Calculated properties

formula, space group, system, theory, "shortest Au–Sb bond length, q = 0 [Å]", displacement of Au from the lattice site in charge state 0 [Å], "shortest Au–Sb bond length, q = -1 [Å]", displacement of Au from the lattice site in charge state -1 [Å], "shortest Au–Sb bond length, q = -2 [Å]", displacement of Au from the lattice site in charge state -2 [Å]
AlSb, F-43m, Au on Al's site, r2SCAN+rVV10, 2.65, 0.12, 2.64, 0.07, 2.64, 0.03